Relaxed structures from a DFT study of randomly placed Ta atoms on Ru sites in Ru (P63/mmc); 3.1 per 100 lattice sites

They can include metastable forms, forms that only their symmetry keeps from distorting, and reference structures, such as a clean host or a free molecule. Many lattices were held, and may come from another functional. Learned potentials proposed many of the starting structures, and made any amorphous part.

A periodic cell (186 Ru and 6 Ta atoms), relaxed in PBEsol with the lattice free:
192
Lattice="5.3864 -9.3309 -8.5112 10.7726 0.0007 8.5103 -5.3867 -9.33 8.5102" pbc="T T T"
Ru 5.354 -10.894 -5.347
Ru 4.043 -8.553 -5.327
Ru 6.734 -8.525 -5.35
Ta 6.727 -10.144 -3.279
Ru 5.374 -12.477 -3.185
Ru 2.689 -12.443 -3.194
Ru 4.008 -10.098 -3.189
Ru 9.444 -10.076 -3.154
Ru 2.701 -7.772 -3.214
Ru 5.363 -7.76 -3.215
Ru 8.102 -7.753 -3.209
Ru 4.033 -5.437 -3.204
Ru 2.691 -15.54 -1.069
Ru 1.345 -13.221 -1.064
Ru 4.04 -13.226 -1.052
Ru 6.731 -13.208 -1.065
Ru 2.692 -10.895 -1.062
Ru 10.775 -10.885 -1.07
Ru 1.358 -8.564 -1.089
Ru 4.016 -8.57 -1.068
Ru 2.706 -6.245 -1.066
Ru 5.374 -6.189 -1.072
Ru 8.097 -6.184 -1.066
Ta 1.343 -3.887 -1.062
Ru 4.055 -3.895 -1.083
Ru 5.358 -10.903 -1.037
Ru 8.102 -10.909 -1.025
Ru 9.462 -8.553 -1.049
Ta 6.741 -8.519 -0.971
Ru 12.119 -8.532 -1.046
Ru -0.01 -17.1 1.046
Ru 2.705 -17.097 1.04
Ru 6.745 -5.454 1.042
Ru 5.39 -3.117 1.025
Ru 1.346 -14.773 1.062
Ru 4.038 -14.774 1.063
Ru 6.734 -14.772 1.067
Ru 5.388 -12.452 1.082
Ru 8.08 -12.452 1.085
Ru 0.007 -12.441 1.058
Ru 2.697 -12.449 1.065
Ru 10.759 -12.434 1.083
Ru 1.353 -10.139 1.064
Ru 4.043 -10.111 1.074
Ru 6.734 -10.137 1.094
Ru 9.428 -10.101 1.077
Ru 12.111 -10.108 1.076
Ru 14.81 -10.086 1.065
Ta -0.004 -7.782 1.069
Ru 2.719 -7.774 1.076
Ru 5.364 -7.765 1.105
Ru 8.105 -7.759 1.105
Ru 10.776 -7.778 1.071
Ru 13.47 -7.765 1.061
Ru 1.375 -5.441 1.106
Ru 4.029 -5.442 1.058
Ru 9.426 -5.444 1.054
Ru -0.013 -3.106 1.087
Ru 2.708 -3.101 1.07
Ru 1.341 -0.777 1.061
Ru 9.439 -3.899 3.145
Ru 4.035 -17.859 3.185
Ru -0.002 -15.539 3.172
Ru 2.689 -15.537 3.173
Ru 5.384 -15.544 3.19
Ru 8.085 -15.544 3.193
Ru -1.34 -13.219 3.169
Ru 1.351 -13.222 3.187
Ru 4.041 -13.218 3.193
Ru 6.733 -13.214 3.191
Ru 9.423 -13.225 3.201
Ru 12.118 -13.217 3.198
Ru 0.002 -10.882 3.191
Ru 2.693 -10.89 3.196
Ru 5.375 -10.89 3.208
Ru 8.091 -10.889 3.207
Ru 10.771 -10.886 3.187
Ru 13.462 -10.884 3.192
Ru -1.364 -8.562 3.213
Ru 1.359 -8.562 3.218
Ru 4.035 -8.575 3.21
Ru 6.733 -8.56 3.188
Ru 9.433 -8.563 3.207
Ru 12.121 -8.556 3.192
Ru -0.01 -6.209 3.235
Ru 2.698 -6.234 3.21
Ru 5.395 -6.217 3.204
Ru 8.08 -6.211 3.213
Ru 10.77 -6.227 3.172
Ru 13.473 -6.218 3.175
Ru -1.363 -3.899 3.207
Ru 1.348 -3.883 3.186
Ru 4.022 -3.918 3.199
Ru 6.74 -3.927 3.156
Ru 2.685 -1.572 3.156
Ta 5.403 -1.561 3.199
Ru 5.384 -17.102 5.308
Ru 8.083 -17.09 5.317
Ru 1.346 -14.78 5.311
Ru 4.043 -14.765 5.309
Ru 6.738 -14.766 5.318
Ru 9.43 -14.763 5.319
Ru 12.118 -14.777 5.318
Ru -2.672 -12.433 5.283
Ru 0.001 -12.437 5.303
Ru 2.698 -12.438 5.322
Ru 5.387 -12.443 5.319
Ru 8.079 -12.444 5.323
Ru 10.767 -12.441 5.321
Ru -1.339 -10.113 5.319
Ru 1.34 -10.117 5.327
Ru 4.048 -10.107 5.321
Ru 6.73 -10.116 5.314
Ru 9.429 -10.124 5.314
Ru 12.108 -10.121 5.312
Ru -2.695 -7.758 5.325
Ru 0 -7.782 5.308
Ru 2.696 -7.782 5.336
Ru 5.379 -7.778 5.323
Ru 8.076 -7.776 5.311
Ru 10.772 -7.778 5.329
Ru 4.04 -5.452 5.325
Ru 6.73 -5.478 5.33
Ru 9.428 -5.463 5.311
Ru 12.123 -5.46 5.271
Ru -1.365 -5.45 5.332
Ru 1.351 -5.445 5.34
Ru 2.704 -3.143 5.32
Ta 8.063 -3.101 5.303
Ru 10.79 -3.087 5.276
Ru 5.353 -3.124 5.36
Ru 6.732 -0.737 5.356
Ru 9.421 -17.874 7.447
Ru 5.39 -15.543 7.438
Ru 8.087 -15.545 7.441
Ru 10.774 -15.538 7.44
Ru 1.361 -13.215 7.425
Ru 4.041 -13.209 7.442
Ru 6.735 -13.216 7.448
Ru 9.425 -13.218 7.444
Ru -2.695 -10.864 7.428
Ru 2.705 -10.888 7.434
Ru 5.39 -10.888 7.446
Ru 8.083 -10.886 7.442
Ru 4.038 -8.554 7.447
Ru 6.722 -8.556 7.439
Ru 9.413 -8.573 7.419
Ru -4.043 -8.549 7.447
Ru -1.339 -8.542 7.432
Ru 1.344 -8.539 7.434
Ru 8.084 -6.22 7.449
Ru 10.742 -6.227 7.419
Ru 10.758 -1.525 7.439
Ru 0.002 -10.881 7.452
Ru 10.765 -10.887 7.45
Ru -0.005 -6.227 7.452
Ru 2.694 -6.223 7.452
Ru 5.38 -6.227 7.462
Ru 4.03 -3.898 7.479
Ru 6.72 -3.897 7.491
Ru 9.397 -3.906 7.47
Ru 8.085 -1.54 7.48
Ru -1.352 -10.09 9.538
Ru 1.354 -10.097 9.535
Ru 6.737 -14.771 9.565
Ru 9.422 -14.771 9.567
Ru 2.69 -12.436 9.582
Ru 5.394 -12.431 9.556
Ru 8.076 -12.441 9.568
Ru 4.05 -10.103 9.552
Ru 6.737 -10.107 9.573
Ru 9.42 -10.137 9.571
Ru 0.002 -7.774 9.568
Ru 2.698 -7.768 9.568
Ru 5.38 -7.778 9.575
Ru 8.048 -7.768 9.572
Ru 6.735 -5.452 9.594
Ru 4.038 -5.445 9.585
Ru 9.4 -5.432 9.584
Ru 8.073 -3.101 9.566
Ru 6.74 -13.22 11.701
Ru 2.729 -10.869 11.661
Ru 5.393 -10.872 11.686
Ru 8.072 -10.883 11.686
Ru 1.355 -8.517 11.694
Ru 4.038 -8.546 11.694
Ru 6.734 -8.549 11.708
Ru 5.387 -6.216 11.706
Ru 8.08 -6.224 11.696
Ru 4.063 -10.081 13.82
Ru 6.733 -10.109 13.831
Ru 5.381 -7.765 13.826

A periodic cell (186 Ru and 6 Ta atoms), relaxed in PBEsol with the lattice free:
192
Lattice="-8.0774 9.326 -4.2553 -2.693 4.6617 12.7645 10.7803 9.3341 -0.0022" pbc="T T T"
Ru -6.73 8.541 -3.192
Ru -5.384 10.878 -3.191
Ru -2.684 10.873 -3.19
Ru -4.025 13.168 -3.192
Ru -1.348 13.219 -3.192
Ru 0.01 15.524 -3.2
Ru 2.696 15.559 -3.198
Ru 1.367 17.895 -3.206
Ru -4.038 5.445 -1.09
Ru -1.348 5.441 -1.069
Ru 1.321 5.42 -1.077
Ru -5.378 7.77 -1.053
Ru -2.695 7.775 -1.077
Ru -0.043 7.761 -1.068
Ta 2.647 7.797 -1.069
Ru -6.722 10.109 -1.075
Ru -4.046 10.113 -1.079
Ru -1.342 10.102 -1.067
Ru 4.037 10.14 -1.065
Ru 6.745 10.109 -1.08
Ru 1.34 10.155 -1.068
Ru -5.388 12.431 -1.061
Ru -2.684 12.431 -1.057
Ru -0.004 12.449 -1.067
Ru 2.694 12.433 -1.077
Ru 8.097 12.44 -1.091
Ru 5.4 12.451 -1.057
Ru -1.333 14.766 -1.054
Ru 1.36 14.776 -1.071
Ru 4.041 14.79 -1.093
Ru 0.028 17.084 -1.098
Ru 2.704 17.099 -1.083
Ru -6.744 8.55 1.033
Ru -4.034 8.561 1.036
Ru 5.391 10.874 1.027
Ru 8.095 10.885 1.046
Ru 4.03 13.226 1.024
Ru 6.757 13.223 1.028
Ru 5.403 15.526 1.037
Ru -0.009 1.546 1.064
Ru 1.338 3.848 1.068
Ru -1.342 3.883 1.06
Ru -2.701 6.219 1.057
Ru -0.029 6.229 1.062
Ru 5.427 6.219 1.055
Ru -1.344 8.551 1.063
Ru 1.317 8.569 1.084
Ru 4.063 8.57 1.057
Ru 6.742 8.552 1.08
Ru -8.082 10.879 1.06
Ru -5.382 10.88 1.069
Ru -2.692 10.878 1.056
Ru -0.003 10.889 1.066
Ru 2.697 10.878 1.067
Ru -6.723 13.197 1.086
Ru -4.046 13.189 1.085
Ru -1.345 13.218 1.064
Ru 1.351 13.216 1.059
Ru -2.688 15.528 1.074
Ru 0.013 15.518 1.063
Ru 2.699 15.558 1.055
Ta -1.342 17.878 1.063
Ru 1.376 17.893 1.051
Ta 2.696 6.161 1.177
Ru 6.768 10.102 3.15
Ru 0.006 3.103 3.201
Ru -3.999 5.448 3.193
Ru -1.343 5.446 3.197
Ru 1.326 5.421 3.24
Ru 4.069 5.412 3.236
Ta -5.382 7.775 3.192
Ru -2.659 7.769 3.193
Ru 0.003 7.765 3.203
Ru 2.692 7.792 3.217
Ru 5.376 7.759 3.177
Ru -6.736 10.136 3.19
Ru -4.032 10.137 3.191
Ru -1.349 10.101 3.185
Ru 1.354 10.121 3.2
Ru 4.029 10.091 3.209
Ru 9.425 10.108 3.19
Ru -8.084 12.438 3.198
Ru -5.388 12.433 3.197
Ru -2.68 12.436 3.193
Ru 2.672 12.424 3.185
Ta 5.399 12.445 3.183
Ru 8.123 12.428 3.183
Ru -0.002 12.451 3.193
Ru -4.034 14.769 3.198
Ru -1.351 14.771 3.186
Ru 1.356 14.77 3.19
Ru 4.009 14.787 3.181
Ru -2.697 17.089 3.225
Ru 0.018 17.109 3.212
Ru 2.674 17.105 3.188
Ru 1.355 19.434 3.181
Ru -1.346 3.892 5.331
Ru -2.692 6.227 5.322
Ru -0.012 6.224 5.341
Ru 2.691 6.214 5.322
Ru -1.339 8.547 5.324
Ru 1.337 8.549 5.334
Ru -4.021 8.562 5.346
Ru 4.023 8.552 5.335
Ru -8.081 10.882 5.322
Ru -5.384 10.878 5.316
Ru -2.687 10.883 5.317
Ru -0.001 10.88 5.308
Ru 2.697 10.868 5.303
Ru 8.105 10.908 5.314
Ru -9.424 13.217 5.329
Ru -6.73 13.211 5.317
Ru -4.042 13.211 5.315
Ru -1.35 13.229 5.303
Ru 1.348 13.214 5.323
Ru 4.037 13.246 5.332
Ru 6.763 13.227 5.346
Ru -5.382 15.536 5.317
Ru -2.69 15.542 5.332
Ru -0.012 15.546 5.31
Ru 5.395 15.534 5.341
Ru 2.717 15.561 5.299
Ru -4.033 17.875 5.335
Ru -1.342 17.879 5.309
Ru 1.353 17.896 5.328
Ru 4.037 17.896 5.339
Ru 0.025 20.214 5.326
Ru 5.366 10.894 5.354
Ru -5.382 7.773 7.429
Ru -1.352 10.105 7.431
Ru 1.356 10.113 7.436
Ru -5.389 12.435 7.44
Ru -2.698 12.43 7.428
Ru -0.021 12.425 7.416
Ru 2.725 12.412 7.411
Ru 5.399 12.449 7.43
Ru -6.724 14.762 7.447
Ru -4.038 14.768 7.444
Ru -1.336 14.778 7.429
Ru 1.361 14.809 7.398
Ru -5.381 17.088 7.442
Ru -2.681 17.102 7.447
Ru 0.007 17.106 7.435
Ru -1.327 19.437 7.44
Ru 1.355 19.442 7.442
Ru 0.016 21.77 7.444
Ru -1.345 5.443 7.455
Ru 1.347 5.444 7.455
Ru -2.688 7.769 7.459
Ru 0.003 7.769 7.457
Ru 2.693 7.77 7.45
Ru -6.722 10.12 7.451
Ru -4.038 10.116 7.454
Ru 4.047 10.102 7.458
Ru 6.744 10.128 7.486
Ru -8.074 12.439 7.451
Ru 8.101 12.441 7.465
Ru 4.042 14.786 7.462
Ru 6.756 14.781 7.47
Ru 2.703 17.109 7.454
Ru -1.378 13.238 9.543
Ta 1.395 13.242 9.456
Ru -2.685 6.22 9.576
Ru 0.002 6.214 9.583
Ru -1.346 8.541 9.565
Ru 1.346 8.543 9.564
Ru -4.035 8.551 9.569
Ru 0.004 10.849 9.554
Ru -8.076 10.885 9.571
Ru -5.39 10.883 9.568
Ru -2.685 10.886 9.567
Ru 2.706 10.851 9.563
Ru 5.384 10.889 9.586
Ru -6.733 13.208 9.57
Ru -4.044 13.217 9.56
Ru 4.088 13.221 9.582
Ru 6.749 13.216 9.576
Ru -2.691 15.547 9.565
Ru -0.02 15.57 9.571
Ru 2.725 15.584 9.567
Ru 5.398 15.553 9.569
Ru -1.335 17.886 9.56
Ru 1.351 17.884 9.57
Ru 4.054 17.893 9.56
Ru -1.345 5.439 11.707
Ru -2.692 7.762 11.699
Ru 0.003 7.777 11.703
Ru 1.38 10.088 11.68
Ru 4.05 10.106 11.703
Ru 2.727 12.419 11.715
Ru 5.405 12.438 11.701
Ru 6.746 14.775 11.702

A periodic cell (186 Ru and 6 Ta atoms), relaxed in PBEsol with the lattice free:
192
Lattice="1.3474 -2.3333 12.7517 -12.1274 -7.0001 0.0002 6.7293 -11.6527 -4.2472" pbc="T T T"
Ru -5.393 -17.09 -3.217
Ru -2.699 -17.088 -3.178
Ru -4.042 -14.762 -3.177
Ru -1.371 -14.757 -3.197
Ru 1.34 -14.758 -3.172
Ru -0.022 -12.436 -3.216
Ru 2.678 -12.422 -3.229
Ru 5.396 -12.435 -3.21
Ru 4.028 -10.093 -3.159
Ru -4.045 -17.873 -1.064
Ru -5.394 -15.535 -1.06
Ru -2.709 -15.535 -1.065
Ru -0.031 -15.55 -1.09
Ru -6.744 -13.207 -1.066
Ru -4.047 -13.21 -1.058
Ru -1.353 -13.21 -1.057
Ru 1.302 -13.194 -1.099
Ru -8.08 -10.885 -1.058
Ru -5.397 -10.881 -1.075
Ru -2.704 -10.872 -1.071
Ru -0.013 -10.878 -1.071
Ru 2.656 -10.85 -1.103
Ru 5.414 -10.851 -1.093
Ru -6.748 -8.554 -1.08
Ru -4.063 -8.564 -1.086
Ru -1.325 -8.554 -1.101
Ru 1.35 -8.539 -1.064
Ru 4.045 -8.522 -1.087
Ru -2.691 -6.183 -1.103
Ru 0.004 -6.217 -1.069
Ru 2.693 -6.203 -1.066
Ru 1.35 -3.879 -1.063
Ta 4.019 -13.199 -1.042
Ru -4.055 -10.138 1.046
Ru -5.426 -7.765 1.042
Ta -2.667 -7.753 0.972
Ru -6.737 -5.454 1.048
Ru -4.078 -5.434 1.038
Ru -2.69 -3.123 1.025
Ru -5.378 -17.082 1.051
Ru -2.691 -17.101 1.057
Ru -4.055 -14.768 1.068
Ru -1.386 -14.764 1.065
Ta 1.347 -14.759 1.057
Ru -6.725 -14.749 1.065
Ru -8.089 -12.44 1.064
Ru -5.405 -12.438 1.064
Ru -2.708 -12.435 1.062
Ru -0.031 -12.416 1.068
Ru 2.682 -12.433 1.105
Ru 5.409 -12.449 1.095
Ru -9.434 -10.104 1.062
Ru -6.737 -10.099 1.064
Ru -1.357 -10.132 1.066
Ru 1.309 -10.088 1.067
Ta 4.032 -10.119 1.063
Ru -10.782 -7.788 1.072
Ru -8.095 -7.779 1.055
Ru 0.031 -7.758 1.062
Ru 2.679 -7.745 1.06
Ru -1.321 -5.414 1.054
Ru 1.344 -5.436 1.064
Ru 0.005 -3.1 1.056
Ru -4.044 -17.857 3.173
Ru -1.355 -17.879 3.204
Ru -0.027 -15.551 3.217
Ru 2.696 -15.552 3.227
Ru -5.403 -15.546 3.19
Ru -2.702 -15.546 3.19
Ru -6.745 -13.219 3.197
Ru -4.048 -13.216 3.192
Ru -1.349 -13.216 3.19
Ru 1.334 -13.203 3.235
Ru 4.034 -13.206 3.168
Ru 6.726 -13.23 3.182
Ru -8.081 -10.889 3.186
Ru -5.415 -10.907 3.188
Ru -2.676 -10.901 3.192
Ru -0.008 -10.879 3.206
Ru 2.677 -10.882 3.24
Ru 5.403 -10.884 3.232
Ru -9.436 -8.552 3.192
Ru -6.776 -8.561 3.187
Ru -1.318 -8.569 3.209
Ru 1.357 -8.543 3.195
Ru 4.045 -8.524 3.215
Ru -8.08 -6.226 3.184
Ru -5.398 -6.187 3.191
Ru -2.69 -6.192 3.206
Ru -0.006 -6.225 3.185
Ru 2.697 -6.216 3.193
Ru -4.05 -3.92 3.155
Ru -1.317 -3.905 3.189
Ru 1.354 -3.882 3.188
Ru 0.035 -1.563 3.184
Ta -4.075 -8.572 3.28
Ta -4.05 -19.43 5.317
Ru -5.413 -17.07 5.33
Ru -2.682 -17.076 5.324
Ru -0.014 -17.105 5.332
Ru -6.738 -14.767 5.328
Ru -4.053 -14.77 5.319
Ru -1.364 -14.76 5.328
Ru 1.331 -14.768 5.302
Ru 4.041 -14.761 5.322
Ru -8.089 -12.447 5.315
Ru -5.401 -12.441 5.323
Ru -2.701 -12.439 5.32
Ru -0.021 -12.44 5.334
Ru 2.686 -12.444 5.333
Ru 5.347 -12.434 5.335
Ru -9.435 -10.119 5.301
Ru -6.74 -10.114 5.315
Ru -1.365 -10.107 5.331
Ru 1.33 -10.089 5.335
Ru 4.037 -10.1 5.305
Ru -10.782 -7.784 5.335
Ru -8.088 -7.777 5.314
Ru -2.67 -7.769 5.336
Ru 0.012 -7.774 5.331
Ru 2.685 -7.769 5.329
Ru -6.755 -5.473 5.32
Ru -4.043 -5.481 5.328
Ru -1.339 -5.449 5.329
Ru 1.345 -5.443 5.314
Ru -2.656 -3.132 5.347
Ru 0.014 -3.123 5.297
Ru -4.051 -10.145 5.352
Ru -5.425 -7.769 5.352
Ru -1.361 -17.879 7.444
Ru -5.396 -15.538 7.444
Ru -0.011 -15.544 7.44
Ru 2.681 -15.542 7.428
Ru -6.739 -13.213 7.445
Ru -4.048 -13.216 7.44
Ru -1.351 -13.209 7.439
Ru 1.337 -13.214 7.435
Ru 4.034 -13.199 7.423
Ru -8.082 -10.889 7.437
Ru -0.006 -10.879 7.448
Ru 2.695 -10.876 7.438
Ru 5.388 -10.879 7.444
Ru -9.417 -8.569 7.42
Ru -6.74 -8.565 7.448
Ru -4.036 -8.552 7.43
Ru 1.355 -8.548 7.441
Ru 4.043 -8.541 7.438
Ru 0.003 -6.218 7.434
Ru 2.696 -6.216 7.444
Ru 1.357 -3.888 7.439
Ru -4.043 -17.854 7.47
Ru -2.701 -15.538 7.451
Ru 6.712 -13.208 7.461
Ru -5.405 -10.889 7.452
Ru -2.686 -10.885 7.46
Ru -1.338 -8.56 7.451
Ru -5.387 -6.209 7.452
Ru -2.701 -6.214 7.451
Ru -1.334 -3.895 7.462
Ru 2.674 -12.424 9.545
Ru 4.03 -10.097 9.544
Ru -2.712 -7.777 9.543
Ru -5.397 -17.097 9.569
Ru -6.745 -14.765 9.568
Ru -4.05 -14.772 9.564
Ru -1.358 -14.767 9.569
Ru -2.699 -12.452 9.557
Ru -8.079 -12.446 9.565
Ru -5.393 -12.448 9.569
Ru -0.017 -12.445 9.55
Ru -9.424 -10.142 9.561
Ru -6.746 -10.108 9.564
Ru -4.051 -10.103 9.551
Ru -1.355 -10.105 9.573
Ru 1.349 -10.091 9.553
Ru -8.059 -7.772 9.569
Ru -5.386 -7.779 9.562
Ru 0.013 -7.774 9.551
Ru 2.69 -7.776 9.564
Ru -4.049 -5.457 9.586
Ru -1.355 -5.451 9.566
Ru 1.347 -5.44 9.561
Ru -0.007 -3.147 9.563
Ru -8.085 -10.89 11.688
Ru -9.41 -8.567 11.71
Ru -6.733 -8.556 11.69
Ru -4.034 -8.551 11.676
Ru -5.389 -6.218 11.69
Ru -2.707 -6.221 11.678
Ru 0.017 -6.212 11.667
Ru -1.344 -3.89 11.708
Ru 1.361 -3.884 11.672
